Calculated properties

Formula & Space group & Theory & Remark & Formation energy per atom [eV/atom] \\
\hline
Al4NAs2P & I-4, #82 & LDA & - & -0.72 \\
MgCd3STe3 & Amm2 & PBEsol & - & -0.53 \\
HfSe & P-6m2, #187 & HSE06 & doubtful: it includes the strain energy of another functional's geometry & -1.35 \\
InPdIr & C2/m, #12 & PBEsol & - & -0.11 \\
MgPb2N6C6O6 & R-3, #148 & LAK & doubtful: it includes the strain energy of another functional's geometry & -0.99 \\
Pt3CoSi8 & Pm-3m, #221 & SCAN & doubtful: it includes the strain energy of another functional's geometry & -0.57 \\
ZrTaC & C2/m & r2SCAN+SOC & - & -0.66 \\
Ga2InAgBa & Imm2, #44 & LDA & - & -0.42 \\